First-principles data

Formula  System  Theory  Remark  Result
a-HfO₂ with a surface OH coverage of 6.7 per nm²  reaction [C3H4F3S]* + HfCl4 → Cl* + [C3H4F3S]HfCl3 at a full inhibitor layer of CF3C2H4SH (bound by CF3C2H4SH + OH* → C3H4SF3* + H2O; 3.3 per nm²), 1.19 nm² supercell, gas pressure 10 Pa  transition-state theory on optB88-vdW//r2SCAN+rVV10  not checked against measurements; from a constrained structure, not a true saddle; one patch of a glass that a learned potential made; the constraint may raise the top; the products lie above the transition state; with estimated vibrations  log10 of the rate constant from the adsorbed state in s⁻¹ at 250 °C 5.4
bare TiN(100)  reaction Ru(tmm)(CO)3 → Ru(tmm)(CO)2* + CO* (Ru(tmm)(CO)3 = tricarbonyl(trimethylenemethane)ruthenium) at a full inhibitor layer of p-toluidine (bound by toluidine → C7H8N* + ½ H2; 5.6 per nm²), less one molecule per cell,, 1.78 nm² cell  rev-vdW-DF2//r2SCAN+rVV10  not checked against measurements; from a constrained structure, not a true saddle; its electronic state is in doubt  activation energy from the adsorbed state 5.10 eV
methylated a-SiO₂ (SiOCH model) with 2.8 Si-CH₃ and 1.4 OH per nm²  reaction O-H* + Ru(EtCp)(dmpd) → O-Ru(EtCp)* + Hdmpd (Ru(EtCp)(dmpd) = (2,4-dimethylpentadienyl)(ethylcyclopentadienyl)ruthenium) at a full inhibitor layer of butylphosphonic acid (bound by BuPO3H2 + OH* → PC4H10O3* + H2O; 0.7 per nm²), 1.45 nm² supercell, gas pressure 10 Pa  transition-state theory on ωB97M-V//r2SCAN+rVV10  not checked against measurements; from a constrained structure, not a true saddle; one patch of a glass that a learned potential made; the slab may have a lower form; the top may be a constrained point on the way into the layer; with estimated vibrations  log10 of the rate constant from the adsorbed state in s⁻¹ at 250 °C -7.0
bare Ru(0001) surface  reaction Ru(tmm)(CO)3 → C7H5O3Ru* + H* (by C-H scission; Ru(tmm)(CO)3 = tricarbonyl(trimethylenemethane)ruthenium) at a full inhibitor layer of 1,3-diisopropylimidazol-2-ylidene (bound by IiPr → C9H15N2* + ½ H2; 1.9 per nm²), 1.57 nm² supercell, gas pressure 10 Pa  transition-state theory on r2SCAN+rVV10  not checked against measurements; assumes that the H is carried off; the inhibitors move aside, over an unknown barrier; with estimated vibrations  log10 of the net turnover frequency in s⁻¹ at 150 °C, neglecting competing reactions -5.5; log10 of the net turnover frequency in s⁻¹ at 250 °C, neglecting competing reactions -4.7; log10 of the net turnover frequency in s⁻¹ at 350 °C, neglecting competing reactions -4.1
bare Cu(111)  reaction RuO4 → RuO3* + O* at a full inhibitor layer of isopropanol (bound by iPrOH → C3H7O* + ½ H2; 3.4 per nm²), 1.48 nm² cell, gas at 10 Pa  transition-state theory on r2SCAN+rVV10  not checked against measurements; the inhibitors move aside, over an unknown barrier; with estimated vibrations  Arrhenius activation energy referenced to the adsorbed state at 250 °C 0.84 eV; log10(A / s⁻¹) for the reaction from the adsorbed state at 250 °C 13.2; log10 of the rate constant from the adsorbed state in s⁻¹ at 250 °C 5.1; log10 of the backward rate constant (s⁻¹) at 250 °C 6.6; log₁₀ of the forward reaction rate per surface site (s⁻¹) at 250 °C, back reaction ignored 4.2
bare Mo(110) surface  reaction CH3O3S* + H2 → MeSO3H + H* at a full inhibitor layer of methanesulfonic acid (bound by MeSO3H → CH3SO3* + ½ H2; 5.9 per nm²), 1.54 nm² supercell, gas pressure 10 Pa  transition-state theory on r2SCAN+rVV10  this method missed its lab check on layers' densities and losses; a higher saddle may lie on the way; an unconfirmed saddle; with estimated vibrations  Arrhenius activation energy referenced to the adsorbed state at 250 °C 1.08 eV; log10(A / s⁻¹) for the reaction from the adsorbed state at 250 °C 14.4; log10 of the rate constant from the adsorbed state in s⁻¹ at 250 °C 4.0; log10 of the backward rate constant (s⁻¹) at 250 °C 8.2; log10 of the reaction probability per impingement at T = 250 °C -11.6
a-MoO₃ with 4.1 OH/nm² (Mo native oxide model)  H2 adsorbed on a full inhibitor layer of aniline (bound by aniline + OH* → C6H6N* + H2O; 2.7 per nm²), cell footprint 1.46 nm²  r2SCAN+rVV10  this method missed its lab check on layers' densities and losses; one patch of a glass that a learned potential made  E_ads of the molecule (negative = bound) -0.07 eV
bare W(110) surface  tetrakis(dimethylamido)molybdenum adsorbed on a full inhibitor layer of aniline (bound by aniline → C6H6N* + ½ H2; 2.7 per nm²), 1.48 nm² supercell, gas pressure 10 Pa  transition-state theory on r2SCAN+rVV10  not checked against measurements; with estimated vibrations  common logarithm of the fraction of sites occupied by the intact molecule at equilibrium at 250 °C, disregarding reactions -7.7